Task: estimate the DFT-r2SCAN result for TcIr2 (space group Cmcm).
Answer: magnetization M 0.0 Bohr magnetons per atom